Computed values

According to PET-OMat-S (machine-learned potential), monoclinic NiCo4Si10 [C2/m] has a ΔEf of -0.44 eV atom⁻¹.